DFT results

Within HSE06 hybrid DFT, MgAs$_{2}$Te$_{2}$Se$_{2}$ (Pnma) is found to have a computed direct band gap of 1.12 eV.
Within HSE06 hybrid DFT, Ba$_{2}$CaSb$_{2}$ (I-42d) is found to have a computed direct band gap of 0.74 eV.